Relaxed structures from a DFT study of these cases:
- MoCl5 adsorbed on a full inhibitor layer of diethyl disulfide (bound by Et2S2 → 2 C2H5S*; 2.8 per nm²) on bare TiN(100)
- the reaction [C2H5S]* + MoCl5 → Cl* + [C2H5S]MoCl4* at a full inhibitor layer of diethyl disulfide (bound by Et2S2 → 2 C2H5S*; 2.8 per nm²) on bare TiN(100)
- the reaction MoCl5 → MoCl4* + Cl* at a full inhibitor layer of diethyl disulfide (bound by Et2S2 → 2 C2H5S*; 2.8 per nm²) on bare TiN(100)
- MoCl5 adsorbed on a full inhibitor layer of diethyl disulfide (bound by Et2S2 → 2 C2H5S*; 2.8 per nm²), less one molecule per cell, on bare TiN(100)
- the reaction [C2H5S]* + MoCl5 → Cl* + [C2H5S]MoCl4* at a full inhibitor layer of diethyl disulfide (bound by Et2S2 → 2 C2H5S*; 2.8 per nm²), less one molecule per cell, on bare TiN(100)

They can include metastable forms and reference structures, such as a clean host or a free molecule. Learned potentials proposed many of the starting structures, and made any amorphous part.

A slab (C16Cl5H40MoN80S8Ti80, net moment 2.5 μB), relaxed in r2SCAN+rVV10 with the first 80 atoms held:
230
Lattice="13.3585 0 0 0 13.3585 0 0 0 27.5" pbc="T T F"
N 0 0 6
N 6.679 0 6
Ti 4.676 0.668 6
Ti 11.355 0.668 6
N 2.672 1.336 6
N 9.351 1.336 6
Ti 0.668 2.004 6
Ti 7.347 2.004 6
N 5.343 2.672 6
N 12.023 2.672 6
Ti 3.34 3.34 6
Ti 10.019 3.34 6
N 1.336 4.008 6
N 8.015 4.008 6
Ti 6.011 4.676 6
Ti 12.691 4.676 6
N 4.008 5.343 6
N 10.687 5.343 6
Ti 2.004 6.011 6
Ti 8.683 6.011 6
N 0 6.679 6
N 6.679 6.679 6
Ti 4.676 7.347 6
Ti 11.355 7.347 6
N 2.672 8.015 6
N 9.351 8.015 6
Ti 0.668 8.683 6
Ti 7.347 8.683 6
N 5.343 9.351 6
N 12.023 9.351 6
Ti 3.34 10.019 6
Ti 10.019 10.019 6
N 1.336 10.687 6
N 8.015 10.687 6
Ti 6.011 11.355 6
Ti 12.691 11.355 6
N 4.008 12.023 6
N 10.687 12.023 6
Ti 2.004 12.691 6
Ti 8.683 12.691 6
Ti 0 0 8.112
Ti 6.679 0 8.112
N 4.676 0.668 8.112
N 11.355 0.668 8.112
Ti 2.672 1.336 8.112
Ti 9.351 1.336 8.112
N 0.668 2.004 8.112
N 7.347 2.004 8.112
Ti 5.343 2.672 8.112
Ti 12.023 2.672 8.112
N 3.34 3.34 8.112
N 10.019 3.34 8.112
Ti 1.336 4.008 8.112
Ti 8.015 4.008 8.112
N 6.011 4.676 8.112
N 12.691 4.676 8.112
Ti 4.008 5.343 8.112
Ti 10.687 5.343 8.112
N 2.004 6.011 8.112
N 8.683 6.011 8.112
Ti 0 6.679 8.112
Ti 6.679 6.679 8.112
N 4.676 7.347 8.112
N 11.355 7.347 8.112
Ti 2.672 8.015 8.112
Ti 9.351 8.015 8.112
N 0.668 8.683 8.112
N 7.347 8.683 8.112
Ti 5.343 9.351 8.112
Ti 12.023 9.351 8.112
N 3.34 10.019 8.112
N 10.019 10.019 8.112
Ti 1.336 10.687 8.112
Ti 8.015 10.687 8.112
N 6.011 11.355 8.112
N 12.691 11.355 8.112
Ti 4.008 12.023 8.112
Ti 10.687 12.023 8.112
N 2.004 12.691 8.112
N 8.683 12.691 8.112
Ti 4.652 0.666 10.212
Ti 11.353 0.674 10.241
Ti 0.669 2.006 10.23
Ti 7.37 1.974 10.22
N 5.342 2.68 10.249
N 12.026 2.67 10.244
Ti 10.004 3.288 10.218
Ti 3.317 3.364 10.238
N 1.341 4.015 10.248
Ti 6.043 4.707 10.232
Ti 12.717 4.655 10.21
N 10.685 5.33 10.249
Ti 2.028 6.02 10.215
Ti 8.662 6.011 10.242
N 13.348 6.682 10.24
Ti 4.683 7.329 10.216
Ti 11.301 7.373 10.223
Ti 7.388 8.616 10.23
Ti 0.649 8.699 10.218
N 5.355 9.345 10.235
Ti 3.324 10.031 10.22
Ti 10.029 10.018 10.224
N 8.017 10.684 10.243
Ti 6.007 11.376 10.189
Ti 2.009 12.678 10.249
Ti 8.7 12.737 10.228
N 2.663 1.341 10.266
N 9.358 1.328 10.274
N 8.019 3.992 10.26
N 4.022 5.342 10.256
N 6.681 6.675 10.296
N 2.67 8.026 10.261
N 9.348 8.01 10.286
N 12.014 9.356 10.261
N 1.33 10.685 10.283
Ti 12.689 11.361 10.268
N 4.01 12.027 10.26
N 10.689 12.029 10.272
N 0.006 13.357 10.281
N 6.67 13.357 10.253
Ti 5.308 2.678 12.228
Ti 10.705 5.329 12.222
Ti 13.357 6.673 12.218
Ti 5.344 9.351 12.201
Ti 8.02 10.681 12.208
N 6.04 11.297 12.226
N 4.632 0.735 12.258
N 11.385 0.702 12.281
N 7.32 1.935 12.258
N 0.661 2.055 12.269
Ti 12.033 2.681 12.343
N 10.041 3.32 12.274
N 6.061 4.629 12.307
N 12.69 4.703 12.295
N 8.71 5.943 12.302
N 2.012 6.05 12.315
N 11.344 7.279 12.29
N 4.673 7.408 12.268
N 0.599 8.656 12.259
N 7.343 8.711 12.339
N 3.417 10.055 12.269
N 9.975 10.062 12.286
N 2.042 12.643 12.336
N 8.615 12.691 12.305
Ti 2.638 1.339 12.35
N 3.359 3.348 12.369
Ti 8.033 3.928 12.381
Ti 1.36 4.036 12.367
Ti 4.013 5.382 12.37
Ti 2.638 8.026 12.383
Ti 11.977 9.365 12.373
Ti 1.368 10.634 12.383
N 12.692 11.356 12.427
Ti 4.043 12.056 12.359
Ti 10.701 12.08 12.396
Ti 0.053 13.348 12.387
Ti 6.648 13.331 12.359
Ti 9.342 1.305 12.747
Ti 6.66 6.633 12.667
Ti 9.364 8.001 12.695
S 1.922 9.042 14.526
S 5.478 12.561 14.514
S 8.134 2.72 14.588
S 4.843 6.109 14.563
S 8.117 7.011 14.643
S 10.83 8.966 14.58
S 10.333 13.2 14.591
S 1.144 0.772 14.662
Cl 11.846 2.9 14.741
Cl 1.506 4.345 14.774
H 5.423 1.568 14.942
H 12.276 7.053 14.912
H 4.293 9.09 14.97
H 8.639 11.526 15.006
H 5.994 4.09 15.148
H 0.019 11.356 15.114
H 2.411 12.167 15.074
H 7.455 9.265 15.184
C 4.977 0.702 15.443
H 3.891 0.808 15.401
C 3.406 9.399 15.536
H 4.28 4.053 15.62
H 9.802 4.131 15.636
C 5.189 4.661 15.618
C 11.584 7.611 15.554
C 9.042 12.372 15.577
C 7.422 8.312 15.724
H 3.477 10.477 15.692
C 1.648 12.687 15.662
H 8.231 13.089 15.712
H 10.779 6.927 15.835
H 6.373 8.045 15.873
C 8.938 3.573 15.993
C 0.488 11.772 16.008
Mo 0.433 2.652 16.269
H 8.191 4.298 16.326
H 13.099 8.837 16.48
H 0.856 10.938 16.611
H 13.09 12.307 16.578
H 2.119 13.094 16.56
H 10.021 1.858 16.738
H 3.234 7.579 16.691
C 12.307 8.15 16.775
H 10.405 11.174 16.752
C 5.463 0.639 16.879
H 6.55 0.552 16.921
C 3.336 8.652 16.857
H 9.195 8.721 16.898
C 9.615 11.912 16.905
C 5.554 5.07 17.034
H 6.435 5.717 17.045
C 8.163 8.401 17.046
C 9.314 2.606 17.097
H 12.753 7.316 17.322
H 5.162 1.545 17.407
Cl 2.489 2.449 17.366
H 11.619 8.676 17.439
H 4.246 8.831 17.438
H 2.483 8.988 17.449
H 5.028 13.144 17.402
H 8.431 2.1 17.493
Cl 12.967 4.485 17.499
H 4.73 5.598 17.515
H 8.829 11.456 17.512
H 10.038 12.753 17.457
H 5.775 4.182 17.632
H 8.17 7.438 17.559
Cl 12.651 1.168 17.656
H 7.672 9.128 17.696
H 9.803 3.146 17.912

A slab (C14ClH35N80S7Ti80), relaxed in r2SCAN+rVV10 with the first 80 atoms held:
217
Lattice="13.3585 0 0 0 13.3585 0 0 0 27.5" pbc="T T F"
N 0 0 6
N 6.679 0 6
Ti 4.676 0.668 6
Ti 11.355 0.668 6
N 2.672 1.336 6
N 9.351 1.336 6
Ti 0.668 2.004 6
Ti 7.347 2.004 6
N 5.343 2.672 6
N 12.023 2.672 6
Ti 3.34 3.34 6
Ti 10.019 3.34 6
N 1.336 4.008 6
N 8.015 4.008 6
Ti 6.011 4.676 6
Ti 12.691 4.676 6
N 4.008 5.343 6
N 10.687 5.343 6
Ti 2.004 6.011 6
Ti 8.683 6.011 6
N 0 6.679 6
N 6.679 6.679 6
Ti 4.676 7.347 6
Ti 11.355 7.347 6
N 2.672 8.015 6
N 9.351 8.015 6
Ti 0.668 8.683 6
Ti 7.347 8.683 6
N 5.343 9.351 6
N 12.023 9.351 6
Ti 3.34 10.019 6
Ti 10.019 10.019 6
N 1.336 10.687 6
N 8.015 10.687 6
Ti 6.011 11.355 6
Ti 12.691 11.355 6
N 4.008 12.023 6
N 10.687 12.023 6
Ti 2.004 12.691 6
Ti 8.683 12.691 6
Ti 0 0 8.112
Ti 6.679 0 8.112
N 4.676 0.668 8.112
N 11.355 0.668 8.112
Ti 2.672 1.336 8.112
Ti 9.351 1.336 8.112
N 0.668 2.004 8.112
N 7.347 2.004 8.112
Ti 5.343 2.672 8.112
Ti 12.023 2.672 8.112
N 3.34 3.34 8.112
N 10.019 3.34 8.112
Ti 1.336 4.008 8.112
Ti 8.015 4.008 8.112
N 6.011 4.676 8.112
N 12.691 4.676 8.112
Ti 4.008 5.343 8.112
Ti 10.687 5.343 8.112
N 2.004 6.011 8.112
N 8.683 6.011 8.112
Ti 0 6.679 8.112
Ti 6.679 6.679 8.112
N 4.676 7.347 8.112
N 11.355 7.347 8.112
Ti 2.672 8.015 8.112
Ti 9.351 8.015 8.112
N 0.668 8.683 8.112
N 7.347 8.683 8.112
Ti 5.343 9.351 8.112
Ti 12.023 9.351 8.112
N 3.34 10.019 8.112
N 10.019 10.019 8.112
Ti 1.336 10.687 8.112
Ti 8.015 10.687 8.112
N 6.011 11.355 8.112
N 12.691 11.355 8.112
Ti 4.008 12.023 8.112
Ti 10.687 12.023 8.112
N 2.004 12.691 8.112
N 8.683 12.691 8.112
Ti 4.669 0.663 10.202
Ti 11.33 0.663 10.217
N 2.673 1.341 10.238
Ti 0.685 2.018 10.212
Ti 7.373 1.975 10.225
N 5.345 2.685 10.245
N 12.029 2.668 10.232
Ti 9.998 3.298 10.212
Ti 3.313 3.388 10.232
Ti 6.049 4.71 10.23
Ti 12.735 4.665 10.211
N 10.69 5.331 10.247
Ti 2.019 6.01 10.232
Ti 8.663 6.013 10.24
N 13.351 6.684 10.243
Ti 4.672 7.332 10.227
Ti 11.306 7.373 10.224
Ti 7.384 8.618 10.23
Ti 0.655 8.696 10.226
N 5.352 9.346 10.239
Ti 3.322 10.034 10.221
Ti 10.024 10.021 10.221
N 8.013 10.686 10.243
Ti 12.682 11.339 10.249
Ti 5.998 11.377 10.197
Ti 2.019 12.662 10.249
Ti 8.689 12.734 10.23
N 6.671 0.001 10.258
N 9.353 1.331 10.286
N 1.342 4.016 10.268
N 8.021 3.994 10.257
N 4.022 5.349 10.259
N 6.678 6.678 10.301
N 2.667 8.024 10.274
N 9.348 8.011 10.287
N 12.012 9.35 10.259
N 1.329 10.684 10.28
N 4.009 12.027 10.257
N 10.683 12.025 10.264
N 0.004 13.354 10.251
N 4.641 0.736 12.241
Ti 2.661 1.353 12.229
Ti 5.325 2.69 12.213
Ti 12.054 2.668 12.213
Ti 10.703 5.329 12.212
Ti 0.003 6.661 12.225
Ti 5.347 9.35 12.205
Ti 8.016 10.687 12.207
N 6.039 11.307 12.247
Ti 0.033 13.325 12.242
N 11.398 0.701 12.261
N 0.673 1.988 12.33
N 7.307 1.955 12.301
N 10.083 3.321 12.279
N 6.065 4.631 12.305
N 12.683 4.675 12.334
N 8.719 5.948 12.301
N 11.346 7.28 12.294
N 4.668 7.41 12.287
N 0.596 8.654 12.268
N 7.339 8.718 12.33
N 3.407 10.056 12.276
N 9.972 10.065 12.281
N 8.619 12.688 12.317
N 3.357 3.35 12.365
Ti 8.041 3.931 12.363
Ti 3.994 5.387 12.369
N 2.003 6.038 12.358
Ti 2.628 8.055 12.385
Ti 11.981 9.368 12.366
Ti 1.353 10.652 12.397
N 12.686 11.357 12.403
Ti 4.03 12.045 12.363
Ti 10.683 12.082 12.369
N 2.015 12.694 12.428
Ti 6.637 13.346 12.354
Ti 1.348 4.011 12.477
Ti 6.663 6.627 12.644
Ti 9.352 1.323 12.685
Ti 9.37 8.01 12.669
S 1.821 9.215 14.544
S 5.353 12.545 14.537
S 8.432 2.829 14.604
S 4.869 6.039 14.577
S 8.114 7.057 14.628
S 10.832 8.991 14.58
S 10.382 13.308 14.581
H 4.263 1.325 14.76
Cl 1.264 3.962 14.817
H 10.681 3.648 14.858
H 5.794 3.842 14.876
H 12.33 7.125 14.9
H 4.129 9.779 14.953
H 7.486 9.329 15.111
H 8.488 11.907 15.08
C 4.528 0.523 15.464
C 9.795 3.646 15.505
C 5.24 4.529 15.528
C 11.592 7.631 15.534
C 3.225 9.771 15.57
H 9.487 4.684 15.655
H 6.324 8.15 15.743
C 7.388 8.384 15.654
C 9.08 12.623 15.659
H 4.273 4.078 15.764
H 10.798 6.913 15.757
H 3.591 0.114 15.852
H 8.414 0.091 15.918
H 3.038 10.807 15.86
H 6.301 1.523 16.199
H 7.015 5.256 16.518
H 3.586 7.85 16.49
C 5.389 1.067 16.59
H 13.02 8.876 16.568
H 10.336 11.151 16.623
H 10.412 1.932 16.665
C 10.098 2.964 16.827
C 6.05 4.819 16.779
C 12.251 8.14 16.804
C 3.405 8.883 16.789
H 9.105 8.721 16.925
C 9.673 11.974 16.897
C 8.049 8.467 17.018
H 4.839 1.827 17.151
H 5.672 0.271 17.281
H 10.906 3.489 17.342
H 6.235 3.896 17.334
H 12.725 7.311 17.335
H 5.52 5.513 17.434
H 2.518 8.907 17.423
H 4.259 9.228 17.381
H 9.218 2.964 17.473
H 11.518 8.601 17.468
H 8.875 11.578 17.531
H 10.245 12.698 17.48
H 7.963 7.519 17.553
H 7.565 9.242 17.619
